{"formula": "clean Si(001)-(2×1) surface", "case": "gain peak (mostly the P-H stretch of PH2 bonded to Si) in the infrared difference spectrum (after less before, reacting groups only, field normal to the surface, 20 cm-1 line width) of the step PH3(g) → PH2* + H* (at the two atoms of one dimer (bare Si and bare Ge)), computational cell 2.4 nm² in area", "xc": "r2SCAN+rVV10", "remark": "not checked against measurements; this method's intensities are noisy on Si and Ge, and weak ones by twofold or more; the product may have lower forms", "increase in infrared intensity per cell (equivalent single line of the same height) [km/mol]": 3.1}
{"formula": "amorphous SiO2 with 4.1 OH per nm²", "case": "gain peak (mostly the Si-O stretch of O bonded to Hf and Si) in the infrared difference spectrum (after less before, reacting groups only, field normal to the surface, 20 cm-1 line width) of the step O-H* + Hf(NEtMe)4 → O-Hf(NEtMe)3* + HNEtMe, 1.5 nm² cell", "xc": "r2SCAN+rVV10", "remark": "not checked against measurements; one small patch, and a learned potential made the glass; the product may have lower forms", "increase in infrared intensity per cell (equivalent single line of the same height) [km/mol]": 270}